DFT results

## CdAl4AsP3S [No. 6]
PET-OMAD-S (machine-learned potential) results
Voigt–Reuss–Hill shear modulus: 35.79 GPa
Hill-averaged Young's modulus: 92.71 GPa
Γ-point frequency of the computational cell's topmost phonon branch: 464.5 cm-1
mixing enthalpy with respect to R3m CdAl4P4S and R3m CdAl4As4S: 1.334 meV atom⁻¹
Voigt-Reuss-Hill Poisson ratio ν_VRH: 0.295
longitudinal wave velocity of the polycrystalline aggregate: 6.175 km s⁻¹

## Ca-Cu-Ga compound Ca2Cu2Ga [No. 15], (010) face, 8.3 Å film
PBEsol results
DOS near EF (about ±0.2 eV): 0.636 states/eV per atom

## Mg-Pt-Zn-Sn compound Mg5Pt20Zn14Sn [No. 87]
r2SCAN+D3(BJ)-ATM results
remark: doubtful
DOS near EF (about ±0.4 eV): 0.224 states/eV per atom

## Ni-Ag compound Ni5Ag3 [No. 65]
PBEsol+DMFT results
largest long-lived d-shell local moment in the paramagnetic state: 0.426 μB
highest instantaneous on-site magnetic moment of the d electrons: 1.020 μB
quasiparticle mass enhancement: 2.895

## Pt2Ag3 [P42/m]
r2SCAN+SOC results
DOS near EF (about ±0.2 eV): 0.499 states/eV per atom

## Si3Ge2Sn [No. 119]
HISS results
theoretical largest eigenvalue gap in the neighborhood of the Fermi level: 0.918 eV
theoretical highest occupied to lowest unoccupied eigenvalue gap: 0.918 eV

## rock salt SnTe, tin-site manganese, 1 in 16
PBEsol+DMFT results
largest long-lived d-shell local moment in the paramagnetic state: 4.831 μB
highest instantaneous on-site magnetic moment of the d electrons: 4.849 μB

## Rb2Be8AsP5 [No. 10]
HLE17 results
hole effective mass (harmonic mean over directions): 0.452 m₀

## TiVSn2S8 [P2/m], sheet, 2 layers
TM results
net magnetization: 0.1 Bohr magnetons per atom

## sodium nickel hydride (Na2NiH4) [No. 139], nickel-site zinc, 1 in 9
vdW-DF-cx results
DOS near EF (about ±0.4 eV): 0.148 states/eV per atom

## Sc3InGaN5 [R3m], neutral Sc vacancy (site 2 of 3), 40-atom cell, from the pure elements
SevenNet-l3i5 (machine-learned potential) results
energy of formation: 7.3 eV

## Hf-Mn-Zn compound Hf6MnZn5 [No. 71]
PBEsol results
formation energy from the elements: -0.2 eV/atom

## copper silver tin antimonide (Cu2AgSn3Sb3) [No. 146]
r2SCAN results
remark: doubtful: it includes the strain energy of another functional's geometry
mixing enthalpy with respect to P3m1 CuSnSb and P3m1 AgSnSb: 12.31 meV atom⁻¹

## LiCuAl2Se4 [I-42m], neutral Li vacancy, 32-atom cell
vdW-DF2 results
theoretical largest eigenvalue gap in the neighborhood of the Fermi level: 1.411 eV
theoretical highest occupied to lowest unoccupied eigenvalue gap: 0.000 eV

## wurtzite CdTe [No. 186], cadmium-site vanadium, 1 in 18
PBEsol results
remark: doubtful: the moment doesn't fit the electron count, so bands are partly filled on this k-mesh
net spin magnetic moment per cell: 2.75 μB
largest local spin magnetic moment μ_spin: 2.401 μB

## ZrTiFe2Ir2Al2 [No. 115], iron-site platinum, 1 in 8
PBEsol results
remark: doubtful
ΔE_sub: -0.4 eV

## BaGa2Ge2 [Cmcm], neutral Ge interstitial, 30-atom cell, from the pure elements
HSE06 results
remark: doubtful: it includes the strain energy of another functional's geometry
energy of formation: 2.0 eV

## Ru-Au-Al compound Ru3AuAl4 [No. 47]
PBEsol results
DOS near EF (about ±0.4 eV): 0.290 states/eV per atom

## rubidium rhodium hydride (Rb3RhH6) [No. 225], rubidium-site barium (6-fold site), 1 in 12
PBEsol results
remark: doubtful
ΔE_sub: 0.9 eV

## Au-Ag compound Au7Ag5 [No. 12], silver-site platinum (next to 5 Ag and 7 Au), 1 in 15
MACE-MPA-0 (machine-learned potential) results
ΔE_sub: 0.2 eV

## B2 NiAl [No. 221]
r2SCAN results
DOS near EF (about ±0.4 eV): 0.407 states/eV per atom

## ordered Mg1.5Zn0.5Au [No. 123], neutral vacancy on the magnesium sublattice (next to 4 Au, 6 Mg and 4 Zn), 24-atom cell
r2SCAN results
average displacement of first-nearest-neighbor atoms away from the defect site: -0.165 Å
maximum atomic displacement in the host lattice: 0.512 Å

## indium bismuth telluride (In3BiTe4) [No. 139]
r2SCAN results
DOS near EF (about ±0.2 eV): 0.503 states/eV per atom

## Pt2NiCu5 [R3m]
PBEsol results
atomic volume: 12 Å3/atom